DFT results

BaSr2La4O9 (R3, no. 146) by DFT-r2SCAN => mean electronic relative permittivity 3.869, long-wavelength refractive index (mean over directions) 1.967, birefringence (extraordinary less ordinary index) -0.014
Sr2Y2AgAuSe2Te4 (Amm2) by DFT-PBEsol (remark: doubtful) => mean electronic relative permittivity 10.05, long-wavelength refractive index (mean over directions) 3.170
BeHgS2 (Cm) by DFT-PBEsol (remark: doubtful) => mean electronic relative permittivity 7.581, long-wavelength refractive index (mean over directions) 2.753
ScCuTe2 (P-421m, no. 113) by r2SCAN+D3(BJ) (remark: doubtful) => mean electronic relative permittivity 14.07, long-wavelength refractive index (mean over directions) 3.751
LiYPdSi (F-43m, no. 216) by DFT-PBEsol (remark: doubtful) => mean electronic relative permittivity 19.93, long-wavelength refractive index (mean over directions) 4.464
NaScOsH6 (F-43m) by HLE16 => mean electronic relative permittivity 6.459, long-wavelength refractive index (mean over directions) 2.542, birefringence (extraordinary less ordinary index) 0.000
chalcopyrite AgAlS2 by DFT-PBEsol => mean electronic relative permittivity 6.105, long-wavelength refractive index (mean over directions) 2.471, birefringence (extraordinary less ordinary index) -0.067 [observed: refractive index = 2.3 (chalcopyrite)]
Li2LuO6Cl (R-3, no. 148), pressurized to 8 GPa by AK13 => mean electronic relative permittivity 3.623, long-wavelength refractive index (mean over directions) 1.903, birefringence (extraordinary less ordinary index) 0.062
MgLa2SiO6 (I4/m, no. 87), under biaxial strain of +2.4% in the (001) plane, other dimensions fixed by r2SCAN+D3(BJ)-ATM => mean electronic relative permittivity 4.351, long-wavelength refractive index (mean over directions) 2.086, birefringence (extraordinary less ordinary index) 0.029
Cd3Al2Se6 (R3) by DFT-PBEsol => mean electronic relative permittivity 6.556, long-wavelength refractive index (mean over directions) 2.560
spinel MgIn2Se4 by AK13 => mean electronic relative permittivity 5.832, long-wavelength refractive index (mean over directions) 2.415, birefringence (extraordinary less ordinary index) 0.000
CaSiPAs (I212121, no. 24) by DFT-PBEsol (remark: doubtful) => mean electronic relative permittivity 11.02, long-wavelength refractive index (mean over directions) 3.320
Cs2PoCl6 (Fm-3m, no. 225) by DFT-PBEsol => mean electronic relative permittivity 3.292, long-wavelength refractive index (mean over directions) 1.815, birefringence (extraordinary less ordinary index) 0.000 [observed: refractive index = 1.86 (cubic, at 589 nm)]
Cs4KCuO2S (P4/mmm, no. 123) by DFT-PBEsol (remark: doubtful) => mean electronic relative permittivity 3.578, long-wavelength refractive index (mean over directions) 1.892
ZnAlInTiO6 (R3) by DFT-r2SCAN => mean electronic relative permittivity 4.531, long-wavelength refractive index (mean over directions) 2.129, birefringence (extraordinary less ordinary index) -0.129
Ba2MgAs2 (Cmc21) by DFT-PBEsol (remark: doubtful) => mean electronic relative permittivity 9.652, mean lattice thermal conductivity at 300 K 1.988 W/(m K), mean lattice thermal conductivity at 300 K with a single isotope of each element 1.998 W/(m K), long-wavelength refractive index (mean over directions) 3.107
Mg3Hf2TiIr3Al3 (Imm2), +1.5% biaxial strain in the (001) plane, other dimensions held by DFT-PBEsol (remark: doubtful) => mean electronic relative permittivity 19.71, long-wavelength refractive index (mean over directions) 4.440
BaPb5Sr2Ta4O18 (P-6, no. 174) by DFT-PBEsol => mean electronic relative permittivity 5.028, long-wavelength refractive index (mean over directions) 2.242, birefringence (extraordinary less ordinary index) -0.361
CuAgB2S2Se2 (C2) by SG4 => mean electronic relative permittivity 9.159, long-wavelength refractive index (mean over directions) 3.026
CuZn2AlTe4 (I-42m, no. 121) by r2SCAN+D4 => mean electronic relative permittivity 8.208, long-wavelength refractive index (mean over directions) 2.865
LiGaSeS (I212121, no. 24) by HLE16 => mean electronic relative permittivity 4.270, long-wavelength refractive index (mean over directions) 2.066
K2TlPO4 (Imm2, no. 44) by AM05 => mean electronic relative permittivity 3.171, long-wavelength refractive index (mean over directions) 1.781
CsCdTlF4 (I4mm, no. 107) by AK13 => mean electronic relative permittivity 2.438, long-wavelength refractive index (mean over directions) 1.561, birefringence (extraordinary less ordinary index) 0.008
Cd3Sc3As3Se2S (Cm, no. 8) by DFT-r2SCAN => mean electronic relative permittivity 6.986, long-wavelength refractive index (mean over directions) 2.643
NaLiCdTiO4 (I-4, no. 82) by r2SCAN+D3(BJ) => mean electronic relative permittivity 3.374, long-wavelength refractive index (mean over directions) 1.837, birefringence (extraordinary less ordinary index) 0.057
NaBi2TaO6 (R3, no. 146), under biaxial strain of +3% in the (10-10) plane, other dimensions fixed by r2SCAN+D3(BJ)-ATM => mean electronic relative permittivity 4.817, long-wavelength refractive index (mean over directions) 2.195
FrAuS (Cmcm, no. 63) by DFT-PBEsol => mean electronic relative permittivity 4.666, long-wavelength refractive index (mean over directions) 2.160
Mg2Cd2SeTe3 (Amm2, no. 38) by DFT-PBEsol (remark: doubtful) => mean electronic relative permittivity 6.822, mean lattice thermal conductivity at 300 K 4.177 W/(m K), mean lattice thermal conductivity at 300 K with a single isotope of each element 4.259 W/(m K), long-wavelength refractive index (mean over directions) 2.612
Y4SiGe3O14 (Pm, no. 6) by DFT-PBEsol => mean electronic relative permittivity 3.588, long-wavelength refractive index (mean over directions) 1.894
Ga4AlP5 (Imm2, no. 44) by r2SCAN+D4 => mean electronic relative permittivity 8.921, long-wavelength refractive index (mean over directions) 2.987
BaZnAsH (P3m1) by DFT-PBEsol (remark: doubtful) => mean electronic relative permittivity 11.54, long-wavelength refractive index (mean over directions) 3.396
Na3BiSe4 (I-42m) by DFT-PBEsol (remark: doubtful) => mean electronic relative permittivity 5.739, long-wavelength refractive index (mean over directions) 2.396